Calculated properties

Ru2Pt3 (R-3m) was studied in DFT (r2SCAN), where its unit cell dimension a equals 2.725 Å, its cell length c equals 34.05 Å, its calculated density equals 17.91 g/cm³, its mean NN distance equals 2.667 Å and its minimum interatomic distance equals 2.579 Å.

Within DFT (r2SCAN), KSnH (P-1) is found to have a unit cell dimension a of 4.609 Å, a b of 5.448 Å and a cell length c of 7.148 Å.

Within DFT (r2SCAN), Rh_In in delafossite copper indium oxide (R-3m) (1 in 7) is found to have a unit cell dimension a of 3.278 Å, a cell length c of 17.25 Å, a doped-site bond distance d_avg, averaged over the 6 nearest neighbours of 2.068 Å and a change in average atomic volume of -2.154 %.

Pd substituting for Zr (12-fold site) in Zr5Te4 (I4/m) (1 in 15) was studied in DFT (r2SCAN), where its unit cell dimension a equals 10.84 Å, its cell length c equals 3.845 Å, its doped-site bond distance d_avg, averaged over the 12 nearest neighbours equals 3.112 Å and its change in average atomic volume equals -1.276 %.

Within DFT (PBEsol), CoNi2InSb (P-6m2) is found to have a unit cell dimension a of 4.125 Å and a cell length c of 5.119 Å.

Within DFT (PBEsol), Ag_Cu in Ni3Cu (P4/mmm) (1 in 8) is found to have a unit cell dimension a of 2.476 Å, a cell length c of 7.030 Å, a doped-site bond distance d_avg, averaged over the 12 nearest neighbours of 2.553 Å and a change in average atomic volume of 1.674 %.

Ti4IrAg (P4/mmm) was studied in DFT (r2SCAN), where its unit cell dimension a equals 3.021 Å, its cell length c equals 10.72 Å, its calculated density equals 8.342 g/cm³, its mean NN distance equals 2.752 Å and its avg. distance from Ag to its 12 NNs equals 2.933 Å.

Within DFT (r2SCAN), Sn_In in InGa4BAs6 (P-4m2) (1 in 4) is found to have a unit cell dimension a of 3.953 Å, a cell length c of 16.98 Å, a doped-site bond distance d_avg, averaged over the 4 nearest neighbours of 2.606 Å and a change in average atomic volume of 0.539 %.